First-principles data

Li4S3O in P3m1, no. 156 / GGA-PBE / formation energy -1.0 eV per atom